DFT results

Q: What does DFT-r2SCAN give for D019 WIr3 in P63/mmc, no. 194?
A: The Ir–Ir nearest-neighbor distance is 2.71 Å and the nearest-neighbour bond length d(W–Ir) is 2.72 Å.

Task: estimate the r2SCAN with HSE06 band edges result for substitutional N on the O site in tetragonal Ba2MgSi2O7 (Wyckoff 2c, x = 0, y = 0.5, z = 0.86).
Answer: zero-phonon transition energy for electron capture by the q = 0 defect 3.64 eV, Franck–Condon relaxation energy on electron trapping by the 0 charge state 1.10 eV, mean phonon energy E_ph for capture of an electron by the 0 charge state 81 meV, lower bound on the electron–phonon coupling strength (Huang–Rhys S) for electron capture at defect charge 0 13.6, classical barrier for nonradiative electron capture in the 0 charge state 1.46 eV and luminescence band maximum for radiative capture of an electron by the defect with charge 0 2.54 eV